Simulation summary

* monoclinic Ca2Cu(AsO4)2 in No. 12: r2SCAN+U mean atomic volume 13.9 Å³ per atom